First-principles data

At the DFT-r2SCAN level, the (0001) surface plane of hexagonal ScRh2In (space group No. 194) shows a surface energy of 1.22 J m-2.